Computed values

| Crystal | Space group | System | Method | Remark | Result | measured |
|---|---|---|---|---|---|---|
| hexagonal GaPd2La(11-20) slab | P63/mmc, #194 | 11.0 Å thin film | DFT-PBEsol | - | density of states N(E) averaged over approximately E_F ± 0.2 eV 0.530 states/eV per atom | - |
| monoclinic Hg2BaCs2S4 | C2/m, #12 | - | DFT-r2SCAN | - | B_0 22 GPa | - |
| tetragonal Al4ZnAg3Ba2 | P-4m2, #115 | neutral zinc antisite on the aluminum site (site 2 of 3), 40-atom cell, μ_i = μ_i(pure element) | PET-OMat-S (machine-learned potential) | - | formation energy 0.14 eV | - |
| MoCoGa | F-43m | Re substituting for Mo, 1 in 8 | SCAN+rVV10 | doubtful: it includes the strain energy of another functional's geometry | energy of substitution 0.88 eV | - |
| orthorhombic GaInZnPd4Sc | Immm, #71 | - | DFT (LDA) | doubtful: it includes the strain energy of another functional's geometry | formation energy -0.67 eV atom⁻¹ | - |
| tetragonal Ni3CoRh12 | P4/mmm, #123 | iridium-on-rhodium substitution (site 1 of 5), 8.33% Ir doping | DFT-PBEsol | doubtful | total magnetic moment per cell 7.555 μ_B | - |
| trigonal Ac2S2Te(11-20) slab | P-3m1, #164 | 4.8 Å thin film | DFT-r2SCAN | - | calculated direct band gap 2.576 eV | - |
| cubic Pd7Mn | Fm-3m, #225 | neutral manganese monovacancy, 32-atom cell, Pd-rich growth conditions | DFT-r2SCAN | not the ground state; doubtful | formation energy 0.80 eV | - |
| orthorhombic Zn3BeS4 | Fmm2, #42 | - | HSE06+BSE | - | refractive index at 589 nm including excitonic effects 2.602 | - |
| orthorhombic ordered SnS0.5Te0.5(010) slab | Pmc21, #26 | 13.8 Å thin film | HISS | doubtful: the cells may differ in a second way, such as a distortion that only some of them made, so their differences needn't come from the stated change | calculated direct band gap 0.972 eV | - |
| Ge2SnF8 | C2/m | - | DFT (LDA) | doubtful: it includes the strain energy of another functional's geometry | formation energy -2.45 eV atom⁻¹ | - |
| tetragonal SnGaPt4 | P4/mmm, #123 | zinc-on-gallium substitution, 1 of 4 replaced | DFT-PBEsol | - | energy of substitution 1.02 eV | - |
| cubic Laves phase Cr2Ta | - | rhenium-on-tantalum substitution, 1 of 8 replaced | PBEsol+DMFT | - | largest lasting magnetic moment of any d shell in the paramagnetic regime 0.270 μ_B; maximum instantaneous local moment of a d shell 1.969 μ_B | - |
| HfTiNi2 | P21/m | (010) surface, 4.0 Å film | r²SCAN+rVV10 | - | density of states N(E) averaged over approximately E_F ± 0.2 eV 0.947 states/eV per atom | - |
| D03 Mn3Si | - | - | PBEsol+DMFT | - | largest lasting magnetic moment of any d shell in the paramagnetic regime 2.231 μ_B; maximum instantaneous local moment of a d shell 2.704 μ_B | - |
| tetragonal SnCu2Au2 | I4mm, #107 | cadmium-on-gold substitution (10-fold site), 1 of 10 replaced | r²SCAN+SOC | - | energy of substitution 0.23 eV | - |
| quadruple perovskite Cu3V4YO12 | - | neutral copper monovacancy, 40 atoms/cell | DFT-r2SCAN | doubtful | density of states N(E) averaged over approximately E_F ± 0.4 eV 0.285 states/eV per atom; spin polarization near E_F 96.75 %; total magnetic moment per cell 3 μ_B; largest local magnetic moment (spin contribution) 0.771 μ_B | - |
| ilmenite TiNiO3 | - | bismuth-on-titanium substitution, 7.14% Bi doping | DFT-PBEsol | not the ground state | total magnetic moment per cell 27 μ_B; largest local magnetic moment (spin contribution) 1.520 μ_B | - |
| Sn3Si4 | C2/m | neutral Sn interstitial, 42-atom cell | DFT (LDA) | doubtful: the cell, or its vacuum, may be too small for this result | density of states N(E) averaged over approximately E_F ± 0.4 eV 0.146 states/eV per atom | - |
| tetragonal ordered Mg0.8Hg0.2Se0.2Te0.8 | I-4, #82 | - | TASK | - | electron band mass 1.42 mₑ | - |
| ferroelectric orthorhombic ZrO2 | - | cadmium-on-zirconium substitution, 12.5% Cd doping | DFT-r2SCAN | - | calculated largest energy gap near the Fermi level 3.790 eV; calculated electronic gap between occupied and empty levels 0.245 eV | undoped ZrO2 (phase not stated): band gap = 5.8 eV (indirect) |
| orthorhombic In2ScN3(010) slab | Immm, #71 | 11.6 Å thin film | DFT-PBEsol | - | CBM depth below vacuum 3.53 eV | - |
| GaSi2P | I-42d | - | DFT-r2SCAN | - | shear modulus (VRH average) 62.24 GPa; E_VRH 150.4 GPa; C11 148.7 GPa; C12 56.54 GPa; C13 54.75 GPa; C33 144.3 GPa | - |
| infinite-layer CuCaO2 | - | niobium-on-copper substitution, 1 of 8 replaced | DFT-r2SCAN | - | cell parameter a 3.893 Å; unit-cell edge length c 3.155 Å; average nearest-neighbor distance at the 4-coordinate dopant site 1.933 Å; per-atom volume change ΔV/V_0 2.840 % | - |